Computed values

HSE06 predicts that the mercury zinc oxide HgZn6O7 in #4 has a net magnetic moment of 0.00 μB per atom.
HSE06 gives La2LiAsO6 in #148 a net magnetic moment of 0.00 μB per atom.
r²SCAN+rVV10 gives Ge2ClF3 in #19 a net magnetic moment of 0.00 μB per atom.
r2SCAN gives DyPaO4 in Fd-3m (remark: 4f moments left out) a net magnetic moment of 0.00 μB per atom.
r²SCAN+rVV10 predicts that the Mg-In compound MgIn9 in #123 has a net magnetic moment of 0.00 μB per atom.
r²SCAN+U gives the thulium vanadium oxide Tm2V2O7 in #227 (remark: 4f moments left out) a net magnetic moment of 0.18 μB per atom.
r2SCAN gives ZnSBr2 in #3 a net magnetic moment of 0.00 μB per atom.
r2SCAN gives Sn3HfAu7Mg8Na7Sb2O28 in #1 a net magnetic moment of 0.00 μB per atom.
r²SCAN+U predicts that thallium(I) metavanadate in #57 has a net magnetic moment of 0.00 μB per atom.
LDA predicts that the scandium hafnium nitride Sc2Hf6N7 in #225 has a net magnetic moment of 0.00 μB per atom.
r²SCANh predicts that TiZn16Sn7Si8As32 in P-4 has a net magnetic moment of 0.00 μB per atom.
r²SCAN+rVV10 predicts that Cs2SiP2 in #72 has a net magnetic moment of 0.00 μB per atom.
r2SCAN gives the erbium zinc silicide Er3Zn6Si2 in #166 (remark: 4f moments left out) a net magnetic moment of 0.00 μB per atom.
r²SCAN+rVV10 predicts that Be3Ge2SiAs6 in #122 has a net magnetic moment of 0.00 μB per atom.
r2SCAN predicts that the lithium cobalt hydride LiCoH3 in #221 has a net magnetic moment of 0.20 μB per atom.
r2SCAN gives the Pd-Tl-Pb compound PdTlPb in #69 a net magnetic moment of 0.00 μB per atom.